First-principles data

We ran transition-state theory on optB88-vdW//r2SCAN+rVV10 on the reaction [C3H7O]* + HfCl4 → Cl* + [C3H7O]HfCl3 at a full inhibitor layer of isopropanol (bound by iPrOH → C3H7O* + ½ H2; 3.8 per nm²) on clean ruthenium (0001) surface (surface cell area 1.57 nm², p = 10 Pa) (remark: not checked against measurements; from a constrained structure, not a true saddle; the separated products may be too high; the top may be a constrained point on the way into the layer; with estimated vibrations) and found that its log10 of the net rate per site in s⁻¹ at 150 °C, for this reaction in the absence of competing ones is -3.2, its log10 of the net rate per site in s⁻¹ at 250 °C, for this reaction in the absence of competing ones is -2.7 and its log10 of the net rate per site in s⁻¹ at 350 °C, for this reaction in the absence of competing ones is -2.4. We ran transition-state theory on r2SCAN+rVV10 on the reaction [CH3O3S]* + HfCl4 → Cl* + [CH3O3S]HfCl3 at a full inhibitor layer of methanesulfonic acid (bound by MeSO3H + OH* → CH3SO3* + H2O; 3.4 per nm²), less one molecule per cell, on a-SiO₂ (4.1 OH/nm²) (surface cell area 1.45 nm², p = 10 Pa) (remark: not checked against measurements; an unconfirmed saddle; one patch of a glass that a learned potential made; the separated products may be too high; the slab has a lower form; with estimated vibrations) and found that its log10 of the net rate per site in s⁻¹ at 150 °C, for this reaction in the absence of competing ones is -0.3, its log10 of the net rate per site in s⁻¹ at 250 °C, for this reaction in the absence of competing ones is 0.3 and its log10 of the net rate per site in s⁻¹ at 350 °C, for this reaction in the absence of competing ones is 0.0.